intermetallic La$_4$RuSn$_8$ (Pmm2, No. 25)
functional: r2SCAN meta-GGA
electrons per atom (filled shells, Sn 5s): 1.4
band centre from the Fermi level (filled shells, Sn 5s): -7.03 eV
electrons per atom (filled shells, Sn 5p): 2.6
band centre from the Fermi level (filled shells, Sn 5p): -2.10 eV

Sr$_3$Mo$_2$N$_6$ (strontium molybdenum nitride) (Imm2, No. 44)
functional: r2SCAN meta-GGA
electrons per atom (filled shells, Mo 4d): 3.8
band centre from the valence band top (filled shells, Mo 4d): -3.59 eV
electrons per atom (filled shells, N 2p): 4.2
band centre from the valence band top (filled shells, N 2p): -2.15 eV

Rb$_4$SrU$_3$O$_{12}$ (rubidium strontium uranium oxide) (Im$\bar{3}$m, No. 229)
functional: r2SCAN meta-GGA
electrons per atom (filled shells, Rb 4p): 5.9
band centre from the valence band top (filled shells, Rb 4p): -9.08 eV
electrons per atom (filled shells, U 6d): 1.8
band centre from the valence band top (filled shells, U 6d): -2.94 eV
electrons per atom (filled shells, U 5f): 2.5
band centre from the valence band top (filled shells, U 5f): -1.76 eV

YRh2Zn10 (Fmmm)
functional: r2SCAN meta-GGA
electrons per atom (filled shells, Y 4d): 2.7
band centre from the Fermi level (filled shells, Y 4d): -2.38 eV
electrons per atom (filled shells, Rh 4d): 8.7
band centre from the Fermi level (filled shells, Rh 4d): -2.45 eV
electrons per atom (filled shells, Zn 3d): 10
band centre from the Fermi level (filled shells, Zn 3d): -7.56 eV

Cs$_2$PaAt$_6$ (Fm$\bar{3}$m, No. 225)
functional: r2SCAN+rVV10
electrons per atom (filled shells, Cs 5p): 6.0
band centre from the valence band top (filled shells, Cs 5p): -9.04 eV
electrons per atom (filled shells, Pa 6d): 2.5
band centre from the valence band top (filled shells, Pa 6d): -3.74 eV
electrons per atom (filled shells, Pa 5f): 1.9
band centre from the valence band top (filled shells, Pa 5f): -0.78 eV

C$_{15}$H$_{13}$FN$_2$O (P2$_1$, No. 4)
functional: r2SCAN+rVV10
electrons per atom (filled shells, N 2p): 3.8
band centre from the valence band top (filled shells, N 2p): -4.24 eV
electrons per atom (filled shells, F 2p): 5.3
band centre from the valence band top (filled shells, F 2p): -5.87 eV

CsZnAsTe$_3$ (P2$_1$/m, No. 11)
functional: r2SCAN+rVV10
electrons per atom (filled shells, As 4p): 2.9
band centre from the valence band top (filled shells, As 4p): -3.68 eV
electrons per atom (filled shells, Te 5s): 1.9
band centre from the valence band top (filled shells, Te 5s): -10.46 eV
electrons per atom (filled shells, Te 5p): 4.6
band centre from the valence band top (filled shells, Te 5p): -1.87 eV

intermetallic Mg$_6$PdBi$_3$ (P2$_1$/m, No. 11)
functional: r2SCAN+rVV10
electrons per atom (filled shells, Pd 4d): 9.7
band centre from the Fermi level (filled shells, Pd 4d): -3.35 eV
electrons per atom (filled shells, Bi 6s): 1.9
band centre from the Fermi level (filled shells, Bi 6s): -10.80 eV
electrons per atom (filled shells, Bi 6p): 4.3
band centre from the Fermi level (filled shells, Bi 6p): -2.29 eV

Sr$_4$SnO$_6$ (strontium tin oxide) (R$\bar{3}$c, No. 167)
functional: r2SCAN meta-GGA
electrons per atom (filled shells, Sn 5s): 0.7
band centre from the valence band top (filled shells, Sn 5s): -5.45 eV
electrons per atom (filled shells, Sn 5p): 0.9
band centre from the valence band top (filled shells, Sn 5p): -2.82 eV
electrons per atom (filled shells, O 2p): 5.3
band centre from the valence band top (filled shells, O 2p): -1.13 eV

Y3Ag4Zn2 (Amm2)
functional: r2SCAN meta-GGA
electrons per atom (filled shells, Y 4d): 2.3
band centre from the Fermi level (filled shells, Y 4d): -2.01 eV
electrons per atom (filled shells, Ag 4d): 9.8
band centre from the Fermi level (filled shells, Ag 4d): -5.36 eV
electrons per atom (filled shells, Zn 3d): 10
band centre from the Fermi level (filled shells, Zn 3d): -7.26 eV

Cu9Fe9S16 (P-42m)
functional: r2SCAN meta-GGA
electrons per atom (filled shells, Cu 3d): 9.7
band centre from the Fermi level (filled shells, Cu 3d): -2.57 eV
electrons per atom (filled shells, Fe 3d): 6.4
band centre from the Fermi level (filled shells, Fe 3d): -3.87 eV
electrons per atom (filled shells, S 3p): 4.9
band centre from the Fermi level (filled shells, S 3p): -4.53 eV

KAuCl4 (P21/c)
functional: r2SCAN+rVV10
electrons per atom (filled shells, K 3p): 6.0
band centre from the valence band top (filled shells, K 3p): -11.46 eV
electrons per atom (filled shells, Au 5d): 9.0
band centre from the valence band top (filled shells, Au 5d): -3.66 eV
electrons per atom (filled shells, Cl 3p): 5.4
band centre from the valence band top (filled shells, Cl 3p): -1.73 eV

C$_{32}$H$_{34}$N$_4$O$_{10}$ (P$\bar{1}$, No. 2)
functional: r2SCAN+rVV10
electrons per atom (filled shells, C 2p): 2.6
band centre from the valence band top (filled shells, C 2p): -5.68 eV
electrons per atom (filled shells, H 1s): 0.6
band centre from the valence band top (filled shells, H 1s): -6.00 eV
electrons per atom (filled shells, O 2p): 4.6
band centre from the valence band top (filled shells, O 2p): -4.57 eV

intermetallic ScNbPd$_2$Sn$_2$ (Pmn2$_1$, No. 31)
functional: r2SCAN meta-GGA
electrons per atom (filled shells, Sn 5s): 1.4
band centre from the valence band top (filled shells, Sn 5s): -7.67 eV
electrons per atom (filled shells, Sn 5p): 3.0
band centre from the valence band top (filled shells, Sn 5p): -2.59 eV

C$_2$H$_5$KN$_3$O$_3$PS$_2$ (P$\bar{1}$, No. 2)
functional: r2SCAN+rVV10
electrons per atom (filled shells, S 3p): 4.6
band centre from the valence band top (filled shells, S 3p): -1.35 eV

Mg$_2$Pd$_6$Te (magnesium palladium telluride) (P$\bar{6}$2m, No. 189)
functional: r2SCAN meta-GGA
electrons per atom (filled shells, Pd 4d): 9.5
band centre from the Fermi level (filled shells, Pd 4d): -2.61 eV
electrons per atom (filled shells, Te 5s): 1.7
band centre from the Fermi level (filled shells, Te 5s): -12.43 eV
electrons per atom (filled shells, Te 5p): 4.0
band centre from the Fermi level (filled shells, Te 5p): -5.16 eV

Ba$_3$LaSb$_2$O$_9$ (P$\bar{3}$m1, No. 164)
functional: r2SCAN meta-GGA
electrons per atom (filled shells, Ba 5p): 5.9
band centre from the Fermi level (filled shells, Ba 5p): -14.10 eV
electrons per atom (filled shells, La 5d): 1.3
band centre from the Fermi level (filled shells, La 5d): -5.35 eV
electrons per atom (filled shells, La 4f): 0.3
band centre from the Fermi level (filled shells, La 4f): -4.43 eV

SrTaRuAs$_2$ (strontium tantalum ruthenium arsenide) (I$\bar{4}$m2, No. 119)
functional: r2SCAN meta-GGA
electrons per atom (filled shells, As 4p): 4.0
band centre from the Fermi level (filled shells, As 4p): -4.06 eV

intermetallic Ba$_2$Au$_3$InBi$_4$ (P$\bar{4}$m2, No. 115)
functional: r2SCAN+rVV10
electrons per atom (filled shells, In 5p): 2.0
electrons per atom (filled shells, Bi 6s): 1.8
band centre from the Fermi level (filled shells, Bi 6s): -11.23 eV
electrons per atom (filled shells, Bi 6p): 3.8
band centre from the Fermi level (filled shells, Bi 6p): -3.10 eV

Ba2Pt6GeB (R-3m)
functional: r2SCAN meta-GGA
electrons per atom (filled shells, Ge 4p): 3.0
band centre from the Fermi level (filled shells, Ge 4p): -3.96 eV
electrons per atom (filled shells, B 2p): 2.8
band centre from the Fermi level (filled shells, B 2p): -4.58 eV

C$_{16}$H$_8$F$_4$I$_2$N$_4$ (P$\bar{1}$, No. 2)
functional: r2SCAN+rVV10
electrons per atom (filled shells, C 2p): 2.6
band centre from the valence band top (filled shells, C 2p): -5.43 eV
electrons per atom (filled shells, H 1s): 0.7
band centre from the valence band top (filled shells, H 1s): -6.25 eV
electrons per atom (filled shells, N 2p): 3.4
band centre from the valence band top (filled shells, N 2p): -4.37 eV

CuHf4S8 (F-43m)
functional: r2SCAN meta-GGA
electrons per atom (filled shells, Cu 3d): 9.7
band centre from the Fermi level (filled shells, Cu 3d): -2.62 eV
electrons per atom (filled shells, Hf 5d): 2.7
electrons per atom (filled shells, S 3p): 4.6
band centre from the Fermi level (filled shells, S 3p): -4.34 eV

PtCuAu14 (Amm2)
functional: r2SCAN meta-GGA
electrons per atom (filled shells, Pt 5d): 9.2
band centre from the Fermi level (filled shells, Pt 5d): -2.44 eV
electrons per atom (filled shells, Cu 3d): 9.8
band centre from the Fermi level (filled shells, Cu 3d): -2.05 eV
electrons per atom (filled shells, Au 5d): 9.8
band centre from the Fermi level (filled shells, Au 5d): -4.26 eV

intermetallic Sc$_3$Rh$_4$Bi (R$\bar{3}$m, No. 166)
functional: r2SCAN meta-GGA
electrons per atom (filled shells, Bi 6p): 3.5
band centre from the Fermi level (filled shells, Bi 6p): -4.14 eV

intermetallic Cr$_3$Ni$_7$ (C2/m, No. 12)
functional: r2SCAN meta-GGA
electrons per atom (filled shells, Cr 3d): 5.1
band centre from the Fermi level (filled shells, Cr 3d): -2.25 eV
electrons per atom (filled shells, Ni 3d): 8.8
band centre from the Fermi level (filled shells, Ni 3d): -2.14 eV

Sr2Ni2In (C2/c)
functional: r2SCAN meta-GGA
electrons per atom (filled shells, Ni 3d): 9.1
band centre from the Fermi level (filled shells, Ni 3d): -1.44 eV
electrons per atom (filled shells, In 5s): 1.6
band centre from the Fermi level (filled shells, In 5s): -5.66 eV
electrons per atom (filled shells, In 5p): 2.9
band centre from the Fermi level (filled shells, In 5p): -2.01 eV

Ba$_8$Bi$_5$As (barium bismuth arsenide) (I$\bar{4}$, No. 82)
functional: r2SCAN+rVV10
electrons per atom (filled shells, Ba 5p): 6.0
band centre from the Fermi level (filled shells, Ba 5p): -13.31 eV
electrons per atom (filled shells, Bi 6s): 1.8
band centre from the Fermi level (filled shells, Bi 6s): -9.41 eV
electrons per atom (filled shells, Bi 6p): 4.7
band centre from the Fermi level (filled shells, Bi 6p): -0.83 eV

C10H12S4 (P-1)
functional: r2SCAN+rVV10
electrons per atom (filled shells, C 2p): 3.2
electrons per atom (filled shells, H 1s): 0.6
band centre from the valence band top (filled shells, H 1s): -6.70 eV
electrons per atom (filled shells, S 3p): 3.9
band centre from the valence band top (filled shells, S 3p): -5.17 eV

intermetallic HfZn (Pm$\bar{3}$m, No. 221)
functional: r2SCAN meta-GGA
electrons per atom (filled shells, Hf 5d): 3.6
band centre from the Fermi level (filled shells, Hf 5d): -1.98 eV
electrons per atom (filled shells, Zn 3d): 9.9
band centre from the Fermi level (filled shells, Zn 3d): -7.43 eV

intermetallic Pd$_3$Ag$_2$Au$_3$ (Immm, No. 71)
functional: r2SCAN meta-GGA
electrons per atom (filled shells, Pd 4d): 9.5
band centre from the Fermi level (filled shells, Pd 4d): -2.00 eV
electrons per atom (filled shells, Ag 4d): 9.9
band centre from the Fermi level (filled shells, Ag 4d): -4.38 eV
electrons per atom (filled shells, Au 5d): 9.7
band centre from the Fermi level (filled shells, Au 5d): -3.97 eV

Cd2SnSiAs4 (I-4)
functional: r2SCAN+rVV10
electrons per atom (filled shells, Cd 4d): 10
band centre from the valence band top (filled shells, Cd 4d): -8.46 eV
electrons per atom (filled shells, Sn 5s): 1.3
band centre from the valence band top (filled shells, Sn 5s): -7.97 eV
electrons per atom (filled shells, Sn 5p): 2.2
electrons per atom (filled shells, Si 3p): 2.4

V$_5$Sb(PO$_4$)$_6$ (P1, No. 1)
functional: r2SCAN+U
electrons per atom (filled shells, V 3d): 3.0
band centre from the valence band top (filled shells, V 3d): -2.77 eV
electrons per atom (filled shells, Sb 5s): 1.8
band centre from the valence band top (filled shells, Sb 5s): -6.45 eV
electrons per atom (filled shells, Sb 5p): 1.3
band centre from the valence band top (filled shells, Sb 5p): -5.91 eV